| compound | symmetry | system | method | remark | result | expt. |
|---|---|---|---|---|---|---|
| Ge3Hf2SnO9 | P3m1 | - | GGA-PBEsol | - | E_f -2.20 eV/atom | - |
| alpha-Mg3Sb2 | - | -2% equibiaxial strain in (10-10) | SevenNet-0+D3(BJ) (machine-learned potential) | without LO-TO splitting | highest Γ-point phonon frequency 228 cm⁻¹ | - |
| BaCaNb2O6 | P4mm | - | MACE-MPA-0 (machine-learned potential) | - | c44 41.68 GPa; Poisson's ratio (Hill) 0.309; speed of sound (longitudinal, polycrystalline) 6.499 km s⁻¹; S-wave velocity of the polycrystalline material 3.416 km s⁻¹; θD^el 473.5 K | - |
| InAlSb2 | P-4m2 | - | DFT-LDA | - | E_f -0.12 eV/atom | - |
| ZrVS4 | P-6m2 | +0.5% equibiaxial strain in (0001) | PBE+D3(BJ) | - | strain perpendicular to the (0001) plane -0.232 % | - |
| Pb4HgSnSe6 | P-3m1 | - | r2SCAN+rVV10 | - | calculated VBM–CBM gap 0.42 eV | - |
| defect chalcopyrite ZnAl2Se4 | - | -3% [001] uniaxial strain | GGA-PBE | - | electron effective mass m* 0.19 m0 | - |
| MgCd3Cu2O6 | P3m1 | +1.6% equibiaxial strain in (0001) | r²SCAN | - | calculated VBM–CBM gap 0.00 eV | - |
| KNbO3 | Pm-3m | -1% equibiaxial strain in (001) | LAK | - | calculated Eg (direct) 2.766 eV | - |
| Fe6Co5Ni | Pmmm | under +4.5% shear between [010] and [100] | MEAM (force field) | - | elastic strain energy 11.36 meV/atom; shearing stress (τ) 6.942 GPa | - |
| CdSnO2 | Pm | lattice parameters set to MgSnO2 values | PBE+rVV10L | - | calculated VBM–CBM gap 0.26 eV | - |
| W3MoO12 | I4mm | P = 12 GPa | GGA-PBEsol | - | ΔV/V0 -5.701 % | - |
| antiperovskite Ca3SnO | - | lattice parameters set to Ca3PbO values | GGA-PBEsol | - | average nearest-neighbour interatomic distance 2.601 Å; average nearest-neighbor distance at the 12-coordinate Sn site 3.396 Å | - |
| W2VN3 | C2/m | - | SevenNet-0 (machine-learned potential) | doubtful: it relaxed to a cell whose proportions differ from the given one's by over 8% | E_f -0.37 eV/atom | - |
| HfC | P6_3mc | - | GGA-PBEsol | - | density 11.11 g/cm^3; average nearest-neighbour interatomic distance 2.177 Å; a-axis lattice constant 3.773 Å; lattice parameter c 9.243 Å; average nearest-neighbor distance at the 4-coordinate Hf site 2.201 Å | HfC (Fm-3m): density 12.6 g/cm³ (298 K) |
| GaAl6BN8 | P-42m | - | PET-OMAD-S (machine-learned potential) | - | average volume per atom 9.9 Å^3/atom | - |
| Al2MoO6 | P4_2/mnm | - | HSE | - | calculated Eg (direct) 2.180 eV | - |
| Eu2YNi9Ga6 | P6/mmm | - | PBE+U | - | E_f -0.45 eV/atom | - |
| TiSSe | - | two-dimensional structure | GGA-PBEsol | - | ionisation energy 6.15 eV | - |
| BiSbSeTe2 | - | two-dimensional structure, uniaxial ε = +3% along the shortest lattice translation | r²SCAN | - | CBM depth below vacuum 4.55 eV | - |
| VO2 | I4/m | - | DFT-LDA | - | magnetic moment 0.33 μB/atom | - |
| Mo3ReSe8 | Pmm2 | - | DFT-LDA | - | average volume per atom 19.4 Å^3/atom | - |
| RuSi | P213 | on the lattice of FeSi | GGA-PBEsol | - | calculated VBM–CBM gap 0.21 eV | - |
| AlInGa2O6 | Cm | - | MACE-MPA-0 (machine-learned potential) | without LO-TO splitting | highest Γ-point phonon frequency 723 cm⁻¹ | - |
| BaIn2SbP | P6_3mc | - | GGA-PBE | - | bulk modulus B 37 GPa | - |
| CdNiSeTe | Cm | - | r²SCAN | - | average volume per atom 25.7 Å^3/atom | - |
| Hf2TiNbN4 | Pmn2_1 | - | PET-OMAD-S (machine-learned potential) | - | average volume per atom 10.6 Å^3/atom | - |
| YGa2N3 | P3m1 | - | GGA-PBEsol | - | calculated Eg (direct) 1.278 eV | - |
| NbAsO5 | Cc | - | GGA-PBE | doubtful | harmonic mean of the directional hole effective masses 8.224 m0 | - |
| RbCaF3 | Pm-3m | - | PET-OMat-S (machine-learned potential) | - | lowest q = 0 optical phonon frequency ν_opt (minus sign if imaginary) 65.92 cm⁻¹ | - |
| GeSc2Se2Te2 | Imm2 | - | GGA-PBEsol | - | calculated Eg (direct) 0.234 eV | - |
| ZnS | P3m1 | +1.2% equibiaxial strain in (0001) | GGA-PBE | - | electron effective mass m* 0.17 m0 | unstrained ZnS (phase not stated): electron mass 0.28 m_e (300 K) |